Simulation summary

| Compound | Symmetry | Case | Theory | Result | measured |
|---|---|---|---|---|---|
| ZrGeTe | #129 | ε_[001] = -1.2%, uniaxial | PBE+D3(BJ) | lowest optical-branch frequency at the BZ center (negative for an imaginary mode) 94.74 cm^-1 | - |
| beta-caesium lead iodide | - | - | DFT (PBEsol) | lattice parameter a 8.591 Å; lattice constant c 6.369 Å; density ρ 5.093 g/cc; average nearest-neighbour interatomic distance 3.302 Å; shortest center-to-vertex distance in the Pb coordination polyhedron 3.153 Å; distance from Pb to its farthest first-shell neighbor 3.185 Å | a = 8.827, c = 6.299 Å (β, tetragonal perovskite, high-temperature phase) |
| Ga₂AlBSb₄ | #160 | - | DFT (LDA) | mean atomic volume 25.3 A^3/atom | - |
| NaCrO2 | C2/m | +1.5% biaxial strain in the (001) plane | PBE+U | net magnetic moment μ 0.00 Bohr magnetons per atom | - |